We ran PET-OMat-S (machine-learned potential) on SrAg3Ga [I4mm] and found that its elastic constant C44 is 14.37 GPa, its Poisson's ratio (Hill average) is 0.407, its longitudinal speed of sound in a polycrystal is 3.141 km/s, its transverse speed of sound in a polycrystal is 1.243 km/s and its elastic Debye temperature is 146.6 K.